Computed values

Formula & Case & Method & Remark & Common logarithm of the reaction rate in s⁻¹ per open site under 1 Torr of reactant gas at 100 °C & Common logarithm of the reaction rate in s⁻¹ per open site under 1 Torr of reactant gas at 200 °C & Common logarithm of the reaction rate in s⁻¹ per open site under 1 Torr of reactant gas at 300 °C & Common logarithm of the reaction rate in s⁻¹ per open site under 1 Torr of reactant gas at 400 °C \\
\hline
(101) surface of α-cristobalite SiO2 with 4.9 Q³ silanols per nm² & reaction Zn-O-H* + SiCl4 → Zn-O-SiCl3* + HCl (next cycle's ligand exchange; following O-H* + ZnMe2 → O-ZnMe* + CH4 and then O-ZnMe* + H2O → O-Zn(OH)* + CH4; the grafted Zn is bonded to one O and one OH of the surface), in-plane supercell area of 1.63 nm² & transition-state theory on rev-vdW-DF2//r2SCAN+rVV10 & r2SCAN+rVV10 missed its lab check on barriers; a higher saddle may lie on the way; other bonds change too & 1.9 & 1.7 & 1.6 & 1.6 \\